crystal	space group	theory	modulus of rigidity [GPa]	elastic modulus [GPa]	Poisson ratio	D_calc [g/cc]	bulk modulus [GPa]	elastic anisotropy index Aᵁ
Ni2FeRhO6	R3	r2SCAN+U	85.2	224	0.31	6.21	201	0.05